NaCaP3O9 [P-1] was studied in r2SCAN, where its nearest-neighbour bond length d(P–O) equals 1.48 Å, its nearest-neighbour bond length d(Na–O) equals 2.26 Å and its nearest-neighbour bond length d(Ca–O) equals 2.32 Å. Within r2SCAN, MgAuO2 [Cmmm] is found to have a nearest-neighbour bond length d(Au–O) of 2.01 Å and a nearest-neighbour bond length d(Mg–O) of 2.05 Å. Ca5LaS6 [C2/m] was studied in r2SCAN, where its nearest-neighbour bond length d(Ca–S) equals 2.83 Å and its nearest-neighbour bond length d(La–S) equals 2.90 Å. TlCuNpSe3 [Cmcm] was studied in r2SCAN+rVV10, where its nearest-neighbour bond length d(Cu–Se) equals 2.42 Å, its nearest-neighbour bond length d(Np–Se) equals 2.81 Å and its nearest-neighbour bond length d(Tl–Se) equals 3.31 Å. Y4SbS2 [Cmcm] was studied in r2SCAN, where its nearest-neighbour bond length d(Y–S) equals 2.67 Å and its nearest-neighbour bond length d(Y–Sb) equals 3.05 Å. YAuAl3 [I4mm] was studied in r2SCAN, where its nearest-neighbour bond length d(Au–Al) equals 2.45 Å and its nearest-neighbour bond length d(Y–Al) equals 3.13 Å. La3Ag2Al [P-3m1] was studied in r2SCAN, where its nearest-neighbour bond length d(La–Ag) equals 3.27 Å and its nearest-neighbour bond length d(La–Al) equals 3.30 Å. Within r2SCAN, Ca2LaAgF8 [I4/mmm] is found to have a nearest-neighbour bond length d(Ca–F) of 2.38 Å, a nearest-neighbour bond length d(La–F) of 2.42 Å and a nearest-neighbour bond length d(Ag–F) of 2.52 Å.